{"formula": "monoclinic In6S7", "sg": "P21/m", "case": "temperature: 800", "xc": "PET-MAD, by classical dynamics", "mean linear thermal expansion coefficient from 300 to 800 K by molecular dynamics with a universal interatomic potential [ppm/K]": 16.7}